DFT results

We ran r²SCAN+U on Mn2CrOsO6 [R3] and found that its E$_f$ is -1.83 eV atom⁻¹.

We ran r2SCAN meta-GGA on trigonal MnCo$_4$Ir$_2$B$_5$ [No. 164] and found that its shear modulus G is 98 GPa and its tensile modulus is 260 GPa.